Relaxed structures from a DFT study of atomic H adsorbed on Rh(111) precovered with 9.9 O per nm²

They can include metastable forms and reference structures, such as a clean host or a free molecule. Learned potentials proposed many of the starting structures, and made any amorphous part.

A slab (HO10Rh64), relaxed in rev-vdW-DF2 with the first 32 atoms held:
75
Lattice="10.7803 0 0 -5.3901 9.336 0 0 0 20" pbc="T T F"
Rh 0 1.556 6
Rh 2.695 1.556 6
Rh 5.39 1.556 6
Rh 8.085 1.556 6
Rh -1.347 3.89 6
Rh 1.347 3.89 6
Rh 4.043 3.89 6
Rh 6.738 3.89 6
Rh -2.695 6.224 6
Rh 0 6.224 6
Rh 2.695 6.224 6
Rh 5.39 6.224 6
Rh -4.043 8.558 6
Rh -1.348 8.558 6
Rh 1.348 8.558 6
Rh 4.043 8.558 6
Rh 1.347 0.778 8.2
Rh 4.043 0.778 8.2
Rh 6.738 0.778 8.2
Rh 9.433 0.778 8.2
Rh 0 3.112 8.2
Rh 2.695 3.112 8.2
Rh 5.39 3.112 8.2
Rh 8.085 3.112 8.2
Rh -1.347 5.446 8.2
Rh 1.347 5.446 8.2
Rh 4.043 5.446 8.2
Rh 6.738 5.446 8.2
Rh -2.695 7.78 8.2
Rh 0 7.78 8.2
Rh 2.695 7.78 8.2
Rh 5.39 7.78 8.2
Rh 1.339 2.34 10.329
Rh 6.74 2.338 10.331
Rh -1.348 7.002 10.339
Rh 4.041 7 10.336
Rh 2.701 0.003 10.393
Rh 5.389 0.002 10.399
Rh 4.045 2.328 10.395
Rh 9.432 2.332 10.376
Rh 0.014 4.67 10.369
Rh 2.702 4.676 10.383
Rh 5.39 4.675 10.375
Rh 8.076 4.672 10.384
Rh -4.032 6.998 10.4
Rh 1.345 6.999 10.399
Rh 2.701 9.326 10.369
Rh 5.387 9.326 10.377
Rh -0.058 1.592 12.565
Rh 8.156 1.566 12.594
Rh -1.317 3.837 12.568
Rh 1.324 3.892 12.57
Rh 6.742 3.897 12.581
Rh 2.68 1.562 12.656
Rh 5.394 1.56 12.655
Rh 4.04 3.87 12.726
Rh -2.708 6.147 12.679
Rh 0.006 6.151 12.668
Rh 2.658 6.207 12.652
Rh 5.421 6.212 12.665
Rh -4.05 8.574 12.702
Rh -1.35 8.586 12.658
Rh 1.352 8.575 12.699
Rh 4.047 8.579 12.651
H 8.132 3.095 13.568
O 6.819 0.846 13.848
O 1.236 0.875 13.842
O -0.015 7.749 13.846
O 2.57 3.139 13.863
O 5.476 3.125 13.876
O -1.321 5.299 13.883
O 4.038 5.458 13.855
O -2.672 7.749 13.853
O 2.707 7.773 13.854
O 5.379 7.779 13.862
